DFT results

- orthorhombic SrMg2Ag (Cmcm), (001) surface, 16.9-Å-thick slab: HSE06 hybrid DFT calculated band gap 0.00 eV
- orthorhombic Nb6Mo5Mn (Immm), (001) surface, 6.7-Å-thick slab: HSE06 hybrid DFT calculated band gap 0.00 eV
- orthorhombic Zr2CuGe4 (Cmcm), substitutional Al impurity at the Ge site (site 2 of 4), Al doping level: 12.5%: HSE06 hybrid DFT D(E) averaged from about 0.4 eV below to about 0.4 eV above EF 0.275 states/eV per atom
- orthorhombic YScGa (Pnma), (100) surface, 7.6-Å-thick slab: HSE06 hybrid DFT (remark: doubtful: the gap is so narrow that the bands may be crossed or inverted) calculated band gap 0.09 eV
- cubic ZnSn2 (Fm-3m), neutral H interstitial, 24-site supercell: HSE06 hybrid DFT (remark: doubtful) D(E) averaged from about 0.4 eV below to about 0.4 eV above EF 0.331 states/eV per atom
- monoclinic Mg7AgSi4 (Cm), far configuration: DFT-LDA (remark: doubtful: it includes the strain energy of another functional's geometry) energy change ΔE on forming the pair from isolated defects 0.091 eV
- monoclinic Ba3LaO4 (C2/m), (010) surface, 5.7-Å-thick slab: r²SCAN+D3(BJ)-ATM D(E) averaged from about 0.2 eV below to about 0.2 eV above EF 0.261 states/eV per atom
- rhombohedral ZrSe2 (R-3m): rev-vdW-DF2 Hill-averaged shear modulus GH 15.15 GPa, Young's modulus E in the Hill approximation 39.26 GPa, elastic constant C11 107.4 GPa, elastic constant C12 22.93 GPa, elastic constant C13 9.50 GPa, elastic constant C33 35.08 GPa
- monoclinic Li2CaBr4 (C2/m), (110) surface, 4.0-Å-thick slab: TASK IP 7.32 eV
- TiIrCuAl (F-43m): r2SCAN meta-GGA D(E) averaged from about 0.4 eV below to about 0.4 eV above EF 0.625 states/eV per atom
- Co2Si (Pnma), (110) surface, 7.3 Å film: HSE06 hybrid DFT D(E) averaged from about 0.2 eV below to about 0.2 eV above EF 0.122 states/eV per atom, spin polarisation of the electronic states near the Fermi level 87.93 %, largest local magnetic moment (spin contribution) 1.827 μB
- orthorhombic MgCdZn2Te4 (Amm2), substitutional Al impurity at the Zn site, 1-in-8 replacement: r²SCAN+SOC (remark: doubtful: it includes the strain energy of another functional's geometry) substitution energy E_sub 1.30 eV
- RbCrSnSe4 (Pm): r2SCAN meta-GGA unit cell dimension a 6.533 angstrom, b-axis lattice constant 3.851 angstrom, cell length c 8.547 angstrom
- cubic Rh6Al2B (Fm-3m), substitutional Cd impurity at the Al site, 1-in-8 replacement: r2SCAN meta-GGA substitution energy E_sub 1.77 eV
- hexagonal Ti3Ni3GeSi2 (P-62m): DFT (PBEsol) (remark: without LO-TO splitting) highest-frequency Γ mode without LO–TO splitting 425 1/cm
- Mo2SSeTe2, 2D form: N12-SX calculated largest energy gap near the Fermi level 1.863 eV, calculated E_LUMO − E_HOMO 1.863 eV
- orthorhombic NaHF2 (Pnnm), substitutional Cd impurity at the Na site, 1-in-8 replacement: HSE06 hybrid DFT calculated largest energy gap near the Fermi level 5.726 eV, calculated E_LUMO − E_HOMO 1.217 eV, total spin magnetic moment of the cell 1 μB, largest local magnetic moment (spin contribution) 0.411 μB
- Cd4HgSeTe4 (Cm): HSE06 hybrid DFT average volume per atom 34.0 A^3/atom
- Ra2FeTaO6 (Fm-3m): r2SCAN meta-GGA (remark: not the ground state) unit cell dimension a 8.224 angstrom
- BeZnSe2, (010)-oriented film, film thickness ~8 Å, {110}-oriented with respect to the parent cubic axes, Te in place of the outermost Se: HSE06 hybrid DFT calculated band gap 2.08 eV
- monoclinic VSn3S6Se2 (P2/m), substitutional Ga impurity at the Sn site (site 2 of 3), 1-in-6 replacement: HSE06+D3(BJ) (remark: doubtful: it includes the strain energy of another functional's geometry) substitution energy E_sub 0.46 eV
- tetragonal Pt4Ni (I4/m), (110) surface, 8.6-Å-thick slab: BEEF-vdW (remark: doubtful: it includes the strain energy of another functional's geometry) specific surface energy 2.00 J/m2
- LaFI2 (P63/mmc), sheet, 1 layer: SevenNet-0+D3(BJ) (machine-learned potential) E_form -2.61 eV per atom
- V4Co4SiGe3 (P-43m): WC conduction-band effective mass 0.38 m0